Computed values

DFT-PBE gives Al$_{3}$InGaN$_{5}$ (R3m) (remark: doubtful) a hole effective mass m$_{h}$* harmonically averaged over directions of 1.207 m₀.
DFT-PBEsol gives a two-dimensional (2D) nanosheet of CdZnCl$_{4}$ (remark: doubtful) a hole effective mass m$_{h}$* harmonically averaged over directions of 1.154 m₀.
DFT-PBEsol predicts that GeSi$_{5}$N$_{8}$ (Pm) ((001) biaxial strain, ε$_{∥}$ = +3%, ε$_{⊥}$ = 0) has a hole effective mass m$_{h}$* harmonically averaged over directions of 1.060 m₀, an elastic strain energy of 31.15 meV/atom and an average in-plane normal stress (+ tensile, − compressive) of 14.73 GPa.
DFT-PBEsol gives cubic BaTiO3 (Pm-3m) (+2.4% biaxial strain in the (001) plane, other dimensions held) (remark: doubtful) a hole effective mass m$_{h}$* harmonically averaged over directions of 1.192 m₀.